| Crystal | Space group | Case | Theory | r2SCAN+U band gap including 4f electrons [eV] |
|---|---|---|---|---|
| Nd3S4 | I-43d | U: 8, valence: 3 | r2SCAN+U, with Nd³⁺ and U = 8 eV | 0.00 |